Calculated properties

At the r2SCAN level, the point defect Se$_{\mathrm{Sb}}$ (site 1 of 3) in ordered Ga$_{0.8}$Al$_{0.2}$Sb [I-4m2, #119] (1 in 15) shows a substitutional energy of 0.1 eV.
At the r2SCAN level, the point defect Ge$_{\mathrm{Au}}$ in CuAuO$_2$ [I4$_1$22, #98] (1 in 8) (remark: doubtful: two programs disagree under PBEsol) shows a substitutional energy of -3.7 eV.
At the HSE06 level, the point defect Zn$_{\mathrm{Ga}}$ (site 1 of 2) in ordered Ga$_{0.75}$Al$_{0.25}$Sb [P-4m2, #115] (1 in 12) shows a substitutional energy of 0.7 eV.
At the r2SCAN+rVV10+SOC level, the point defect Hf$_{\mathrm{Ti}}$ in TiWRu$_3$Co$_3$ [P-4m2, #115] (1 in 4) shows a substitutional energy of 0.1 eV.
According to HSE06, the point defect Ru$_{\mathrm{Rh}}$ in Rh$_2$CuGe [Fm-3m, #225] (1 in 16) (remark: doubtful) has a substitutional energy of 0.9 eV.
At the r2SCAN+D4 level, the point defect Tl$_{\mathrm{In}}$ in Rb$_2$NaInI$_4$ [P2/m, #10] (1 in 4) (remark: doubtful: it includes the strain energy of another functional's geometry) shows a substitutional energy of -0.5 eV.
At the MACE-MPA-0 (machine-learned potential) level, the point defect Cu$_{\mathrm{Ag}}$ (10-fold site) in SrAg$_8$Ga$_4$ [P-1, #2] (1 in 16) shows a substitutional energy of 0.1 eV.
At the r2SCAN level, the point defect Li$_{\mathrm{Ga}}$ in ordered Fe$_2$Ga$_{0.5}$Al$_{2.5}$ [P4/mmm, #123] (1 in 4) (remark: doubtful) shows a substitutional energy of -1.6 eV.
According to LDA, the point defect S$_{\mathrm{O}}$ (site 1 of 3) in monoclinic Sr$_2$CaWO$_6$ (1 in 24) (remark: doubtful: it includes the strain energy of another functional's geometry) has a substitutional energy of 4.1 eV.
At the r2SCAN+D3(BJ) level, the point defect Na$_{\mathrm{Bi}}$ (6-fold site) in laitakarite (Bi$_4$Se$_3$) [R-3m, #166] (1 in 16) shows a substitutional energy of -1.5 eV.
According to SevenNet-0 (machine-learned potential), the point defect Si$_{\mathrm{P}}$ (site 2 of 2) in Ga$_6$P$_5$As [P31m, #157] (1 in 15) has a substitutional energy of 1.2 eV.
According to LDA, the point defect Ta$_{\mathrm{Ag}}$ in chalcopyrite AgInS$_2$ (1 in 10) (remark: doubtful: it includes the strain energy of another functional's geometry) has a substitutional energy of 1.9 eV.
According to HSE06, the point defect Si$_{\mathrm{As}}$ in Ca$_2$ZnNAs [P4/mmm, #123] (1 in 6) has a substitutional energy of 2.4 eV.
At the MACE-MPA-0 (machine-learned potential) level, the point defect Cd$_{\mathrm{Li}}$ (13-fold site) in Li$_2$Sb [P31c, #159] (1 in 36) shows a substitutional energy of 0.8 eV.
At the r2SCAN level, the point defect Sc$_{\mathrm{Ti}}$ in Ni3Sn-type Ti$_3$In (1 in 18) shows a substitutional energy of 0.1 eV.
According to PBEsol, Ag substituting for Cu (site 2 of 2) in Cu3VS2Te2 [Cmm2] (1 in 12) has a substitutional energy of 0.4 eV.
According to r2SCAN, the point defect Pb$_{\mathrm{Al}}$ in chalcopyrite AgAlS$_2$ (1 in 8) has a substitutional energy of 3.2 eV.
At the rMS-RPBEl level, the point defect Co$_{\mathrm{Pt}}$ (next to 3 Al and 6 Hf) in HfPtAl [P-62m, #189] (1 in 9) (remark: doubtful: it includes the strain energy of another functional's geometry) shows a substitutional energy of 1.6 eV.
At the PBEsol level, the point defect Br$_{\mathrm{S}}$ in ordered MgS$_{0.25}$Te$_{0.75}$ [Pmn2$_1$, #31] (1 in 4) shows a substitutional energy of 1.9 eV.
At the LDA level, the point defect S$_{\mathrm{O}}$ in BaAuO$_2$ [P6$_3$/mmc, #194] (1 in 16) (remark: doubtful: it includes the strain energy of another functional's geometry) shows a substitutional energy of 1.9 eV.
At the MACE-MPA-0 (machine-learned potential) level, the point defect Al$_{\mathrm{Ge}}$ (10-fold site) in ScFe$_6$Ge$_4$ [R-3m, #166] (1 in 16) (remark: not the ground state) shows a substitutional energy of -0.2 eV.
According to MACE-MPA-0 (machine-learned potential), the point defect Sb$_{\mathrm{Ta}}$ (site 4 of 4) in a sheet of Ta$_4$WSe$_{10}$ (1 in 8) has a substitutional energy of 2.9 eV.
At the PBEsol level, the point defect K$_{\mathrm{Cs}}$ in tetragonal CsO$_2$ (1 in 8) shows a substitutional energy of 0.2 eV.
At the r2SCAN+D3(BJ) level, Li substituting for Mg (13-fold site) in Mg3Sc4Cu [P4/mmm] (1 in 12) shows a substitutional energy of 0.6 eV.